Formula & Case & Method & Remark & Result \\
\hline
monoclinic (P21/c) HfO2 with Al on 6.25% of the cation sites, compensating vacancies on 1.56% of the O sites and uncompensated vacancies on 1.56% of the O sites & stress-free, one quasi-random Hf30Al2O62 cell & HSE & not checked against measurements & mean static dielectric constant at fixed strain 16.7; ⟨ε∞⟩ 4.30; smallest principal value of εr^S (static) 14.4; intermediate principal clamped static permittivity ε^S 17.1; largest eigenvalue of the static dielectric tensor at fixed strain 18.8 \\
Al-doped monoclinic HfO₂ (P21/c) with Al on 12.5% of cation sites and charge-compensating vacancies on 3.12% of O sites & Hf₂₈Al₄O₆₂ SQS supercell, one configuration, matched to the polar phase's (001) plane at -2% biaxial strain, own lowest-energy orientation & r2SCAN+rVV10 & not checked against measurements & mean static dielectric constant at fixed strain 16.9; static permittivity normal to the film at fixed strain, with its long axis along the film's normal and its twofold axis in the film's plane 14.4; ⟨ε∞⟩ 4.46; smallest principal value of εr^S (static) 14.1; intermediate principal clamped static permittivity ε^S 17.1; largest eigenvalue of the static dielectric tensor at fixed strain 19.4 \\
Ge-doped t-ZrO₂ (P42/nmc, 3.12% Ge on cation sites) & fully relaxed Zr₃₁GeO₆₄ supercell, one special quasi-random structure & r²SCAN & the same calculation in r2SCAN+rVV10 missed its lab check & mean static dielectric constant at fixed strain 48.1; smallest principal value of εr^S (static) 18.7; intermediate principal clamped static permittivity ε^S 62.3; largest eigenvalue of the static dielectric tensor at fixed strain 63.2 \\
Sn-doped t-HfO₂ (P42/nmc, 3.12% Sn on cation sites) & fully relaxed Hf₃₁SnO₆₄ supercell, one special quasi-random structure & r²SCAN & the same calculation in r2SCAN+rVV10 missed its lab check; functionals disagree widely; the atoms moved further after the cell was relaxed, which leaves some stress & mean static dielectric constant at fixed strain 140.9; smallest principal value of εr^S (static) 16.8; intermediate principal clamped static permittivity ε^S 173.7; largest eigenvalue of the static dielectric tensor at fixed strain 232.2 \\
m-phase Hf₀.₅Zr₀.₅O₂ (P21/c) containing aluminum at 6.25% and tantalum at 6.25% of all cations & fully relaxed Hf₁₄Zr₁₄Al₂Ta₂O₆₄ supercell, one special quasi-random structure & DFT-LDA & - & mean static dielectric constant at fixed strain 18.9; smallest principal value of εr^S (static) 15.6; intermediate principal clamped static permittivity ε^S 19.7; largest eigenvalue of the static dielectric tensor at fixed strain 21.3 \\
P42/nmc-phase Hf₀.₅Zr₀.₅O₂ with 3.12% Si cation substitution and uncompensated vacancies on 1.56% of the O sites & fully relaxed Zr₁₆Hf₁₅SiO₆₃ supercell, one special quasi-random structure & HSE & the same calculation in r2SCAN+rVV10 missed its lab check; functionals disagree widely & mean static dielectric constant at fixed strain 62.6; smallest principal value of εr^S (static) 20.5; intermediate principal clamped static permittivity ε^S 69.3; largest eigenvalue of the static dielectric tensor at fixed strain 97.9 \\
monoclinic (P21/c) Hf0.5Zr0.5O2 with Sr on 3.12% of the cation sites and compensating vacancies on 1.56% of the O sites & clamped to the polar phase's (001) plane at -1% biaxial strain, in its own lowest orientation, one quasi-random Zr16Hf15SrO63 cell & r2SCAN+rVV10 & not checked against measurements & mean static dielectric constant at fixed strain 18.1; static permittivity normal to the film at fixed strain, with its long axis along the film's normal and its twofold axis in the film's plane 15.6; ⟨ε∞⟩ 4.72; smallest principal value of εr^S (static) 15.2; intermediate principal clamped static permittivity ε^S 19.3; largest eigenvalue of the static dielectric tensor at fixed strain 19.9 \\
polar orthorhombic (Pca21) Hf0.5Zr0.5O2 with Zn on 3.12% of the cation sites and compensating vacancies on 1.56% of the O sites & (001) film at +2% biaxial strain, one quasi-random Zr16Hf15ZnO63 cell & GGA-PBEsol & not checked against measurements & mean static dielectric constant at fixed strain 26.7; static dielectric constant perpendicular to the film plane at constant strain 27.4; ⟨ε∞⟩ 5.27; static dielectric tensor component ε11 at fixed strain, with 1 along the long axis a 22.4; ε22^S (static) 30.4; clamped static relative permittivity along the polar axis c 27.4 \\
8-formula-unit SrTiO₃ perovskite supercell with 1 Ce substituted for Ti & stress-free, space group R3, pseudocubic axes a ≤ b ≤ c, single domain at 0 K and fixed strain & DFT-LDA & the same calculation in r2SCAN+rVV10 missed its lab check; the cell is polar, so this may be a frozen ferroelectric's response; omits the quantum motion that keeps real SrTiO3 non-polar & mean static relative permittivity 50.8; total (electronic + ionic) dielectric constant along a 50.8; εb(0) 50.8; static dielectric constant along c 50.8 \\
polar o-ZrO₂ with 6.25% of the cations replaced by Ge & (001) film, εxx = εyy = +1%, single SQS cell (Zr₃₀Ge₂O₆₄) & GGA-PBEsol & not checked against measurements & mean static dielectric constant at fixed strain 29.2; static dielectric constant perpendicular to the film plane at constant strain 32.2; ⟨ε∞⟩ 5.45; static dielectric tensor component ε11 at fixed strain, with 1 along the long axis a 22.0; ε22^S (static) 33.4; clamped static relative permittivity along the polar axis c 32.2 \\
tetragonal (P42/nmc) HfO2 with Ce on 6.25% of the cation sites & clamped to the polar phase's (111) plane at 0% biaxial strain, in its own lowest orientation, one quasi-random Hf30Ce2O64 cell & r²SCAN & the same calculation in r2SCAN+rVV10 missed its lab check; functionals disagree widely & mean static dielectric constant at fixed strain 119.1; static permittivity normal to the film at fixed strain, with its fourfold axis at about 55° to the film's normal 140.2; smallest principal value of εr^S (static) 18.3; intermediate principal clamped static permittivity ε^S 134.0; largest eigenvalue of the static dielectric tensor at fixed strain 205.1 \\
(110) superlattice composed of the perovskites SrTiO₃ and BaTiO₃ & 3 and 1 cation planes in turn, stress-free, space group Pm, pseudocubic axes a ≤ b, single domain at 0 K and fixed strain & DFT-LDA & the same calculation in r2SCAN+rVV10 missed its lab check; a very soft mode makes the permittivity uncertain normal to the layers; functionals disagree over twofold along one direction; functionals disagree on how polar it is; the cell is polar, so this may be a frozen ferroelectric's response; omits the quantum motion that keeps real SrTiO3 non-polar & mean static relative permittivity 1140; static εr normal to the layers 1840; total (electronic + ionic) dielectric constant along a 1260; εb(0) 1260; static dielectric constant along c 900 \\
O-deficient orthorhombic Pca2_1 Hf₀.₅Zr₀.₅O₂ with uncompensated vacancies on 1.56% of the O sites & (111) film, εxx = εyy = 0%, single SQS cell (Hf₁₆Zr₁₆O₆₃) & GGA-PBEsol & not checked against measurements & mean static dielectric constant at fixed strain 24.2; static dielectric constant perpendicular to the film plane at constant strain 24.4; ⟨ε∞⟩ 5.55; static dielectric tensor component ε11 at fixed strain, with 1 along the long axis a 21.4; ε22^S (static) 26.6; clamped static relative permittivity along the polar axis c 24.7 \\
P42/nmc-phase Hf₀.₅Zr₀.₅O₂ whose cation sites are 12.5% Fe and whose O sites are 3.12% vacant, the vacancies compensating the dopant & fully relaxed Hf₁₄Zr₁₄Fe₄O₆₂ supercell, one special quasi-random structure & GGA-PBEsol & the same calculation in r2SCAN+rVV10 missed its lab check; the tetragonal cell is distorted, and is tetragonal only on average & mean static dielectric constant at fixed strain 28.4; smallest principal value of εr^S (static) 24.5; intermediate principal clamped static permittivity ε^S 29.5; largest eigenvalue of the static dielectric tensor at fixed strain 31.4 \\
gadolinium and tantalum co-doped tetragonal-phase HfO₂ (P42/nmc), at 3.12% and 3.12% of cation sites, respectively & fully relaxed Hf₃₀GdTaO₆₄ supercell, one special quasi-random structure & GGA-PBEsol & the same calculation in r2SCAN+rVV10 missed its lab check; the tetragonal cell is distorted, and is tetragonal only on average; the cell is held, and may deform if free; linear only in small fields; the atoms moved further after the cell was relaxed, which leaves some stress & mean static dielectric constant at fixed strain 61.5; smallest principal value of εr^S (static) 19.7; intermediate principal clamped static permittivity ε^S 70.9; largest eigenvalue of the static dielectric tensor at fixed strain 94.1 \\
Hf₀.₅Zr₀.₅O₂, tetragonal, S.G. P42/nmc & Hf₁₆Zr₁₆O₆₄ SQS supercell, one configuration, matched to the polar phase's (001) plane at -1% biaxial strain, own lowest-energy orientation & GGA-PBEsol & the same calculation in r2SCAN+rVV10 missed its lab check & mean static dielectric constant at fixed strain 54.8; static εzz at fixed strain, z along the film normal and the fourfold axis normal to z 78.0; smallest principal value of εr^S (static) 18.7; intermediate principal clamped static permittivity ε^S 67.6; largest eigenvalue of the static dielectric tensor at fixed strain 78.0 \\
tetragonal (P42/nmc) ZrO2 with C on 6.25% of the cation sites & stress-free, one quasi-random Zr30C2O64 cell & GGA-PBEsol & the same calculation in r2SCAN+rVV10 missed its lab check; the tetragonal cell is distorted, and is tetragonal only on average & mean static dielectric constant at fixed strain 30.1; smallest principal value of εr^S (static) 24.0; intermediate principal clamped static permittivity ε^S 31.8; largest eigenvalue of the static dielectric tensor at fixed strain 34.4 \\
polar orthorhombic (Pca21) Hf0.5Zr0.5O2 with Al on 6.25% of the cation sites and compensating vacancies on 1.56% of the O sites & (111) film at 0% biaxial strain, one quasi-random Hf15Zr15Al2O63 cell & r2SCAN+rVV10 & not checked against measurements & mean static dielectric constant at fixed strain 25.3; static dielectric constant perpendicular to the film plane at constant strain 26.5; ⟨ε∞⟩ 4.79; static dielectric tensor component ε11 at fixed strain, with 1 along the long axis a 20.1; ε22^S (static) 25.6; clamped static relative permittivity along the polar axis c 30.1 \\
rutile-phase TiO₂ containing 2 La in place of Ti and 1 vacant O site per 8 formula units & most stable configuration considered, (001) epilayer with -2% biaxial strain, P1 symmetry, undistorted rutile axes ordered so that a ≤ b, one domain, fixed cell, 0 K & DFT-LDA & the same calculation in r2SCAN+rVV10 missed its lab check; the rutile cell is partly reconstructed; undoped rutile TiO2 comes out much too soft & mean static relative permittivity 21.4; static dielectric constant εs normal to the film plane 24.0; total (electronic + ionic) dielectric constant along a 19.7; εb(0) 20.2; static dielectric constant along c 24.2 \\
Ba-doped monoclinic Hf₀.₅Zr₀.₅O₂ (P21/c) with Ba on 3.12% of cation sites and charge-compensating vacancies on 1.56% of O sites & Zr₁₆Hf₁₅BaO₆₃ SQS supercell, one configuration, matched to the polar phase's (001) plane at -2% biaxial strain, own lowest-energy orientation & DFT-LDA & not checked against measurements & mean static dielectric constant at fixed strain 17.9; static permittivity normal to the film at fixed strain, with its long axis along the film's normal and its twofold axis in the film's plane 15.5; ⟨ε∞⟩ 5.18; smallest principal value of εr^S (static) 15.2; intermediate principal clamped static permittivity ε^S 18.9; largest eigenvalue of the static dielectric tensor at fixed strain 19.7 \\
Ruddlesden-Popper-type Ca₂ZrO₄ & (001) film at -2% biaxial strain, space group Pbca, the ideal Ruddlesden-Popper cell's axes a ≤ b, single domain at 0 K and fixed strain & DFT-LDA & not checked against measurements & mean static relative permittivity 20.7; static dielectric constant εs normal to the film plane 16.5; total (electronic + ionic) dielectric constant along a 22.8; εb(0) 22.8; static dielectric constant along c 16.5 \\
P42/nmc-phase Hf₀.₅Zr₀.₅O₂ whose cation sites are 6.25% Er and whose O sites are 1.56% vacant, the vacancies compensating the dopant & Hf₁₅Zr₁₅Er₂O₆₃ SQS supercell, one configuration, matched to the polar phase's (111) plane at +2% biaxial strain, own lowest-energy orientation & r2SCAN+rVV10 & this method missed its lab check; the tetragonal cell is distorted, and is tetragonal only on average; functionals disagree widely & mean static dielectric constant at fixed strain 35.5; static permittivity normal to the film at fixed strain, with its fourfold axis at about 55° to the film's normal 26.4; smallest principal value of εr^S (static) 19.8; intermediate principal clamped static permittivity ε^S 31.4; largest eigenvalue of the static dielectric tensor at fixed strain 55.4 \\
perovskite compound SrSnO₃ & (111) layer, -2% equibiaxial strain, P21/c monodomain, pc axes a ≤ b ≤ c, constant-strain conditions at 0 K & DFT-LDA & not checked against measurements & mean static relative permittivity 14.7; static dielectric constant εs normal to the film plane 15.7; total (electronic + ionic) dielectric constant along a 15.1; εb(0) 14.5; static dielectric constant along c 14.5 \\
In/Ta co-substituted Pca2₁ Hf₀.₅Zr₀.₅O₂ (In on 3.12% of cation sites, Ta on 3.12% of cation sites) & fully relaxed Hf₁₅Zr₁₅InTaO₆₄ supercell, one special quasi-random structure & HSE & - & mean static dielectric constant at fixed strain 22.9; static dielectric tensor component ε11 at fixed strain, with 1 along the long axis a 19.8; ε22^S (static) 24.9; clamped static relative permittivity along the polar axis c 24.0 \\